DFT results

crystal	space group	case	method	result
MnPd14Pt	Amm2	-	r²SCAN	formation energy -0.10 eV atom⁻¹
ordered Zr0.5Ti0.5Rh	P4/mmm	-	r²SCAN	reflection dip wavelength λ_dip 460 nm; reflectance at the dip 45 %
Ba3Fe2ZrO9	P-3m1	-	r2SCAN+U	minimum Fe–O interatomic distance 1.95 Å; minimum Zr–O interatomic distance 2.09 Å; minimum Ba–O interatomic distance 2.81 Å
silver(I) cyanate (AgOCN)	P2_1/m	-	r2SCAN+rVV10	Ag-site Vzz -19.6 ×10²¹ V/m²; electric field gradient asymmetry η at the silver nucleus 0.21; C-site Vzz -3.32 ×10²¹ V/m²; electric field gradient asymmetry η at the carbon nucleus 0.32; O-site Vzz 8.71 ×10²¹ V/m²; electric field gradient asymmetry η at the oxygen nucleus 0.26
FrTiCl3	C2/m	-	r2SCAN+U+rVV10	second-order elastic constant C44 5.9 GPa; second-order elastic constant C55 5.8 GPa; second-order elastic constant C66 10.3 GPa; second-order elastic constant C15 -0.1 GPa; second-order elastic constant C25 0.2 GPa; second-order elastic constant C35 0.5 GPa
Sr6InCr(BO3)6	R-3	-	r2SCAN+U	magnetic moment per atom 0.09 μB/atom
orthorhombic gadolinium indate	-	-	r²SCAN	maximum sphere-projected spin moment 6.85 Bohr magnetons; ΔE (lowest non-altermagnetic order minus lowest altermagnetic order) -0.3 meV per magnetic atom
Sr2ZnSnN	P2_1/m	-	r2SCAN+rVV10	B0 48 GPa
BaV2O6	C2/m	-	r2SCAN + SOC	SOC-corrected r2SCAN band gap 3.26 eV
BaNiCo2F8	P-1	-	r2SCAN+U	shear modulus μ 25.0 GPa; elastic modulus (E) 65.1 GPa; negative ratio of transverse to axial strain 0.30; density ρ 4.56 g/cm^3; incompressibility K 49.8 GPa; universal elastic anisotropy index 1.5
Cs8Ga5H15	Fd-3	-	r²SCAN	Cs 5p PDOS per atom integrated over occupied states 6.0; centre of gravity of the occupied Cs 5p states with respect to the top of the valence band -8.56 eV; Ga 4s PDOS per atom integrated over occupied states 1.0; centre of gravity of the occupied Ga 4s states with respect to the top of the valence band -6.28 eV; Ga 4p PDOS per atom integrated over occupied states 2.3; centre of gravity of the occupied Ga 4p states with respect to the top of the valence band -1.92 eV
Sr3Ga8	Immm	-	r²SCAN	atomic volume 23.3 Å³/atom
Sc8CSe4S3	R-3m	-	r²SCAN	Sc 3d PDOS per atom integrated over occupied states 1.9; band center ε_3d − EF of occupied Sc states -3.43 eV; C 2p PDOS per atom integrated over occupied states 3.5; band center ε_2p − EF of occupied C states -3.01 eV; Se 4p PDOS per atom integrated over occupied states 4.8; band center ε_4p − EF of occupied Se states -4.67 eV
hexagonal FeInO3	P6_3/mmc	-	r2SCAN+U	magnetic moment per atom 0.00 μB/atom
potassium yttrium polyphosphate (KYP4O12)	P2_1	-	r²SCAN	shear modulus μ 39.8 GPa; elastic modulus (E) 96.6 GPa; negative ratio of transverse to axial strain 0.21; density ρ 3.12 g/cm^3; incompressibility K 54.8 GPa; universal elastic anisotropy index 0.35
VPd9Sb2	P4/mmm	-	r²SCAN	magnitude of ms(V) with SOC 1.91 Bohr magnetons
BaRhPF	P4/nmm	-	r²SCAN	saturation magnetization 0.056 T; spin polarisation P(EF) 25 %
KScGe2Cl8	P-1	-	r2SCAN+rVV10 shifted to the HSE06 gap	RI at 589 nm (vibration direction 51° from a) 1.89; refractive index for 589 nm light polarised at an angle of 36° to the b-axis 1.97; RI at 589 nm (vibration direction 39° from a) 2.00
NbRuPd2	P4/mmm	-	r²SCAN	atomic volume 14.9 Å³/atom
K2MgSi4O10	P-1	-	r²SCAN	r2SCAN band gap without spin-orbit coupling 5.04 eV
Mn3Ni4Al	I4/mmm	-	r²SCAN	unscreened free-carrier plasma energy ħω_p 5.95 eV; lowest of the three principal unscreened plasma energies 5.60 eV; lowest plasmon energy 15.00 eV; Q_LSP (−ε′/ε″) at 633 nm 0.08; total solar absorptance of an opaque surface 41 %; T_vis of a 10 nm film 34 %
Zr10Sn3Bi3	P-62m	Mössbauer hyperfine parameters of 119Sn	r²SCAN	δ(Sn) relative to CaSnO3 or SnO2 1.66 mm/s; electric quadrupole splitting at the tin nucleus -0.93 mm/s; Sn-site Vzz 10.2 ×10²¹ V/m²; electric field gradient asymmetry η at the tin nucleus 0.80
RhPdZn6	P4/mmm	-	r²SCAN	reflectivity at 450 nm 42 %; reflectivity at 550 nm 43 %; reflectivity at 633 nm 70 %; reflectivity at 650 nm 74 %
V2MoRu	P4/mmm	-	r²SCAN	volume-normalized absorption cross section of a small nanosphere in water (400–700 nm) 8.2 μm²/μm³; volume-normalized absorption cross section of a small nanosphere in water (700–1350 nm) 3.1 μm²/μm³
K8Pd3H8	C2/m	-	r2SCAN shifted to the HSE06 gap	calculated blueshift of the absorption onset from the bandgap 0.01 eV; E_onset (direct absorption, α = 10/μm) 2.02 eV; direct absorption coefficient at 589 nm 14 per μm; photovoltaic efficiency limit of a 0.5 μm film from direct optical transitions 31.1 %
Tutton salt K2Ni(SO4)2·6H2O	-	-	r2SCAN+U	calculated Eg 4.95 eV
K2FeP2S6	P2_1/c	-	r²SCAN	bulk-to-shear modulus ratio 1.84; longitudinal wave speed cL 3.59 km/s; shear-wave speed cs 2.01 km/s; Debye-averaged speed of sound 2.24 km/s; θD 229 K; minimum lattice thermal conductivity 0.50 W/(m K)
Cs2PbHgF6	Fm-3m	-	HSE06	calculated direct band gap 4.29 eV; calculated band gap with SOC 3.36 eV; calculated minimum direct band gap with spin-orbit coupling 4.19 eV
Ta2Ru5B2P	P4/mbm	-	r²SCAN	P 3p PDOS per atom integrated over occupied states 3.3; band center ε_3p − EF of occupied P states -5.84 eV
Co3TeO8	P1	-	r2SCAN+U shifted to the HSE06 gap	n∞ 2.83; optical dielectric constant 8.02; refractive index at 589 nm 2.45; long-wavelength refractive-index anisotropy 0.466; birefringence at 589 nm 1.693; E_onset (direct absorption, α = 1/μm) 1.35 eV
Ba2RhRuO6	C2/m	-	r2SCAN shifted to the HSE06 gap	calculated blueshift of the absorption onset from the bandgap 0.09 eV; E_onset (direct absorption, α = 10/μm) 1.97 eV; direct absorption coefficient at 589 nm 14 per μm; photovoltaic efficiency limit of a 0.5 μm film from direct optical transitions 28.7 %
Zr4W2C3P3	C2/c	-	r²SCAN	formation energy -0.91 eV atom⁻¹